Calculated properties

amorphous SiO2 slab bearing 4.1 OH per square nanometer of surface, band of the Hf-N stretch of N bonded to two C and Hf (mixed with the N-C stretch of CH3 bonded to N; one mode per cell) at the reacting site before the step (O)2Hf(NEtMe)2* + H2O → (O)2Hf(NEtMe)(OH)* + HNEtMe (earlier: Hf(NEtMe)4 binds at O-H and loses NEtMe as HNEtMe, then the grafted group loses NEtMe as HNEtMe to another O-H), cell area 1.5 nm² by PBEsol (remark: not checked against measurements; one small patch, and a learned potential made the glass; rough, from few k-points) -> IR intensity per cell summed over both in-plane directions 0.7 km/mol
Si(110) with adsorbed H covering the rest of the surface, band of the antisymmetric Si-H stretch of SiH3 bonded to Ge (one mode per cell) at the reacting site after the step SiH4(g) → SiH3* + H* (at two bonded surface atoms (bare Ge and bare Ge)), cell area 1.3 nm² by r2SCAN+rVV10 (remark: not checked against measurements; the product may have lower forms) -> IR intensity per cell from the dynamic dipole normal to the surface 0.4 km/mol